| Compound | Symmetry | Method | Remark | Result |
|---|---|---|---|---|
| cadmium cobalt sulfide CdCoS₂ | P4̄m2, #115 | r2SCAN+rVV10 | not the ground state | hole effective mass mh* harmonically averaged over directions 1.019 mₑ; maximum spin magnetic moment on a single atom 2.548 Bohr magnetons |
| Ge₄SSe₂Te | Cmmm, #65 | r²SCAN | - | theoretical density 5.586 g cm⁻³; mean nearest-neighbour distance 2.780 angstrom; unit cell dimension a 7.987 angstrom; cell parameter along the b axis 11.30 angstrom; c lattice constant 4.004 angstrom; average distance from the Ge site to its 6 nearest neighbors 2.829 angstrom |